[PBEsol on r2SCAN geometries] ZrN in Fm-3m, Ag migration by the vacancy mechanism, on Zr's site, paired with a vacancy of Zr (remark: not checked against measurements; activation energies built on it missed their lab check): activation energy for migration in three dimensions = 3.39 eV, highest saddle-point energy for solute jumps, relative to the most stable solute–vacancy pair = 0.43 eV
[LDA on r2SCAN+rVV10 geometries] a shorted capacitor of wurtzite AlN (0001) between Mo(111) electrodes, 8 cation planes thick, bcc Mo strained to fit the film, abrupt single-domain model (remark: not checked against measurements; an electrode reconstructed): Ez in the film (+z along the out-of-plane polarization) = -0.2 MV/cm
[r²SCAN] S substituting for Si at the Σ5 (310)[001] symmetric tilt grain boundary in fluorite CoSi2, 1.12 solute atoms per nm² (remark: not checked against measurements; a lower structure may exist): segregation energy from the same sort of site in bulk CoSi2 (negative if bound) at the most stable site = -1.34 eV
[RPBE on rescaled r2SCAN geometries] hexagonal Os in No. 194, free-standing 1.9 nm thick (10-10) film, 16 atomic layers, both faces Os-terminated and cut 0.79 Å above the next layer (remark: this method missed its lab check on elements' work functions): work function = 4.94 eV
[HSE] Si, V_Si-V_Si, in its lowest form at each charge (remark: the spin is unsure): ε(0/−) − Ev = 0.81 eV, rate of change with pressure of ET − EV for the (0/-1) level = 8 meV/GPa, d[EC − ε(0/-1)]/dP = -26 meV/GPa
[r2SCAN + spin-orbit coupling + Boltzmann transport with a constant relaxation time] hexagonal Y2Ni12P7 in No. 174, r2SCAN structure (remark: the same calculation in r2SCAN missed its lab check on Hall coefficients for a constant mean free path; so anisotropic that a polycrystal's value can lie far from the mean): initial slope dρ_H/dB of the ordinary Hall resistivity for B ∥ a at 295 K (negative if electron-like) = 2.31 ×10⁻¹⁰ m³/C, normal Hall coefficient at 295 K in a weak magnetic field parallel to c (negative for n-type conduction) = 2.96 ×10⁻¹⁰ m³/C, directional mean of the ordinary Hall coefficient for ωcτ ≪ 1 at 295 K (RH < 0 for electrons) = 2.53 ×10⁻¹⁰ m³/C
[DFT-LDA] rocksalt MgO with 2 Mg replaced by Be in a supercell of 16 formula units, one quasi-random cell, (111) film at +2% biaxial strain, space group P1, pseudocubic axes a ≤ b ≤ c, single domain at 0 K and fixed strain (remark: the same calculation in r2SCAN+rVV10 missed its lab check; r2SCAN+rVV10 misses the rise in permittivity seen in real (Be,Mg)O films): mean static dielectric constant ε0 = 10.3, out-of-plane static dielectric constant = 10.1, εs along a = 10.0, static permittivity εb = 10.1, static dielectric constant along c = 10.9
[r²SCAN] amorphous In-Ga-Zn oxide (In:Ga:Zn = 1:1:2), O atom (bonded to 1 In and 2 Ga at 1.81 to 2.38 Å), defect-free, quenched sample 2 (remark: such values missed their lab check; a learned potential made the glass): C_Q(¹⁷O) = 4.55 MHz, η (EFG) = 0.78
[rev-vdW-DF2] conversion of adsorbed CH2C(C)CH2 and adsorbed oxygen into adsorbed CH2C(C)CH and adsorbed OH on Ru(10-15): breaking C-H bond distance at the TS = 1.50 Å, length of the forming H-O bond in the transition state = 1.17 Å, rigid-slab imaginary frequency at the first-order saddle point, given as a positive number = 1360 1/cm, q_Bader(ads) at the TS = -1.46 e, ZPE(TS) − ZPE(reactant state) = -0.17 eV
[r2SCAN+rVV10] Al0.75Sc0.25N in the sodium chloride structure with Mg occupying 12.5% of the cation positions and 4.17% of the N positions left vacant to balance the charge, stress-free, one quasi-random Al30Sc12Mg6N46 cell (remark: this method missed its lab check): relative energy with respect to the wurtzite phase = 47.2 meV per formula unit
[PW6B95-D3(BJ)//ωB97X-D3(BJ)] gas-phase reaction RuCp2 + SiH(OSiH3)3 → RuHCp + Si(OSiH3)3(cyclo[CHCHCHCHCH]), second reactant: a molecular model of a hydride; surface modeled: silica (remark: not checked against measurements): TS enthalpy at 298 K relative to separated reactants (singlet pathway, step 2 of 2) = 199.1 kJ mol⁻¹
[rev-vdW-DF2] cluster of 4 tungsten atoms on the (101) face of α-cristobalite SiO2 bearing 4.9 silicon-bound CH3 groups per square nanometer, unreacted with the surface (remark: the same calculation in r2SCAN+rVV10 missed its lab check; a lower flat form between the capping groups may have been missed; the flat form isn't level): energy of the heaped or upright form less the flat-lying form = -0.61 eV